compound; space group; system; measured; theory; remark; magnetic moment per atom [μ_B/atom]
tetragonal Mn3FeAl4; P4/mmm; -; -; PBEsol+SOC; -; 0.8
tetragonal MnFe2CuN; P4/mmm; -; -; LDA; -; 1.2
tetragonal gadolinium fluorosulfide; P4/nmm; -; -; vdW-DF2; -; 2.3
rhombohedral NiAu; R-3m; -; -; r2SCAN; -; 0.4
orthorhombic Ta2NbVS8; Pmm2; -; -; LDA; doubtful; 0.1
hexagonal plutonium trichloride; P6_3/m; +4.5% (0001) biaxial strain; -; WC; -; 1.2
cubic Mn2CoAl; F-43m; -0.5% strain applied along the [001] axis; unstrained Mn2CoAl (inverse Heusler, F-43m): saturation moment per atom 0.487 μB (arc-melted); HSE06; -; 2.0
orthorhombic MnPdPt2O6; Cmmm; -; -; HISS; not the ground state; 0.5